Calculated properties

Compound & Symmetry & Theory & Reflectance at a wavelength of 450 nm [%] & Reflectance at a wavelength of 550 nm [%] & Reflectance at a wavelength of 633 nm [%] & Reflectance at a wavelength of 650 nm [%] \\
\hline
BaCaMgZn & F-43m & DFT (r2SCAN) & 53 & 60 & 59 & 59 \\
CaPtN & P42/mmc & DFT (r2SCAN) & 30 & 36 & 53 & 56 \\
TiNb6Pt & Amm2 & DFT (r2SCAN) & 57 & 64 & 68 & 69 \\
SrCa₂SnO & P4/mmm, #123 & DFT (r2SCAN) & 35 & 33 & 34 & 34 \\
TiVMoCo & F-43m & DFT (r2SCAN) & 65 & 64 & 68 & 67 \\
TiTa₆W₂ & C2/m, #12 & DFT (r2SCAN) & 48 & 47 & 52 & 53 \\
Ba₃Pd₂In₃ & Cmcm, #63 & DFT (r2SCAN) & 46 & 49 & 52 & 55 \\
NiRhP & P-62m & DFT (r2SCAN) & 45 & 51 & 56 & 57 \\
Sr4Nb3O10 & I4/mmm & DFT (r2SCAN) & 4 & 2 & 70 & 78 \\
Nb₄RhC₂ & Cmcm, #63 & DFT (r2SCAN) & 49 & 54 & 57 & 59 \\
Sc₆Ru₅Al & Immm, #71 & DFT (r2SCAN) & 41 & 44 & 46 & 46 \\
ordered CaPd₂Ge₀.₅Si₀.₅ & P3̄m1, #164 & DFT (r2SCAN) & 38 & 42 & 65 & 67 \\
Au2SbAs & R-3m & DFT (r2SCAN) & 75 & 75 & 81 & 81 \\
SmAuAl & Pnma, #62 & DFT (r2SCAN) & 42 & 51 & 56 & 57 \\
SrPd9Al2 & I41/amd & DFT (r2SCAN) & 52 & 55 & 55 & 54 \\
NiSi₃ & P2₁/m, #11 & DFT (r2SCAN) & 62 & 56 & 54 & 54 \\
K₃Pb₂CeSe₆ & C2/m, #12 & r2SCAN+rVV10 & 22 & 16 & 24 & 25 \\
Ca₂Cu₃AgSn₄ & P4̄m2, #115 & DFT (r2SCAN) & 46 & 40 & 63 & 65 \\
Ta₁₄AuS₂ & R3̄, #148 & DFT (r2SCAN) & 53 & 55 & 57 & 57 \\
Rh₃Se₈ & R3̄, #148 & DFT (r2SCAN) & 46 & 49 & 45 & 45 \\
Hf₂ZrN & Cmmm, #65 & DFT (r2SCAN) & 51 & 53 & 56 & 56 \\
ScAgZn₁₁ & C2/m, #12 & DFT (r2SCAN) & 65 & 60 & 62 & 62 \\
YAu4Si2 & Cmmm & DFT (r2SCAN) & 50 & 53 & 55 & 55 \\
Y₂Au₃Zn₂ & Cmcm, #63 & DFT (r2SCAN) & 53 & 62 & 69 & 70 \\
Y₄GaSeS₂ & P2/m, #10 & DFT (r2SCAN) & 32 & 36 & 42 & 42 \\
Hf4NiGe4 & C2/m & DFT (r2SCAN) & 45 & 48 & 50 & 50 \\
ScRu2B3 & Cmcm & DFT (r2SCAN) & 53 & 53 & 50 & 49 \\
SrNi₂Sn₂ & C2/m, #12 & DFT (r2SCAN) & 37 & 47 & 53 & 55 \\
Y3IrAu2Zn3 & P-62m & DFT (r2SCAN) & 48 & 52 & 59 & 60 \\
InZr5S8 & C2/m & DFT (r2SCAN) & 27 & 20 & 21 & 23 \\
ScCuGe & Pnma, #62 & DFT (r2SCAN) & 46 & 52 & 53 & 54 \\
Ba2Ca6Pt & Fm-3m & DFT (r2SCAN) & 48 & 62 & 57 & 57 \\